Simulation summary

ordered Sn0.5Si0.5O2 in #47
functional: r2SCAN meta-GGA
formation energy: -2.12 eV atom⁻¹

Au2CaGe2 in #139
functional: OFR2
formation energy: -0.44 eV atom⁻¹

AuGaZr in #216, +1.5% uniaxial deformation along [001], cell otherwise fixed
functional: r2SCAN+rVV10
E_strain: 2.489 meV per atom
axial stress under uniaxial loading (tensile positive): 2.621 GPa

Ba2NiPt2 in #164
functional: PET-OMat-S (machine-learned potential)
stiffness matrix element C11: 61.48 GPa
stiffness matrix element C12: 16.63 GPa
stiffness matrix element C13: 0.06 GPa
stiffness matrix element C33: 0.07 GPa
stiffness matrix element C44: -0.09 GPa
max. Γ phonon freq. (computed cell): 205.7 cm^-1

As2GeTe4 in #166
functional: rVV10
formation energy: -0.03 eV atom⁻¹

MgZnPb2Br8 in C2/m, -3% uniaxial strain along [010]
functional: rVV10
calculated VBM–CBM gap: 2.28 eV

GeI2Sr4Te in #10, -3% strain applied along the [100] axis
functional: r2SCAN-L
E_strain: 4.873 meV per atom
axial stress under uniaxial loading (tensile positive): -1.208 GPa

CsRb2InCl4 in P2/m
functional: PET-OMat-S (machine-learned potential)
incompressibility: 14 GPa